- triclinic Na₄Sn₄(C₂O₄)₃F₆ (space group P1̄): r²SCAN gap slope with pressure -264 meV/GPa, calculated gap slope with log volume 4.77 eV, calculated least direct gap slope with log volume 5.28 eV, hydrostatic bulk modulus 18.1 GPa